HSE06-D3(BJ)//r2SCAN+rVV10 with a CCSD(T) cluster correction predicts that the reaction O-H* + O-P(NMe2)2* → (O)2P(NMe2)* + HNMe2 (later ligand exchange; following O-H* + P(NMe2)3 → O-P(NMe2)2* + HNMe2; the grafted P is bonded to one O of the surface) on a-SiO2 at a surface coverage of 4.1 OH/nm² (1.45 nm² surface cell) (remark: r2SCAN+rVV10 missed its lab check on barriers; a lower path may exist; one patch of a glass that a learned potential made) has an energy barrier of 1.39 eV and an E(TS) − E(adsorbed products) of 1.84 eV.